DFT results

Q: What does r2SCAN give for RhInO$_4$ [P2$_1$/c]?
A: The mean distance from Rh to its 6 nearest neighbours is 1.950 Å.